Computed values

* Al5W (P6322), r2SCAN structure: r2SCAN + Boltzmann transport with a constant mean free path (remark: this method missed its lab check) Hall carrier density at 295 K from the absolute value of the average Hall coefficient 1.71 ×10²² cm⁻³, Hall mobility at 295 K normalized to a 1 nm mean free path 1.49 cm2/V·s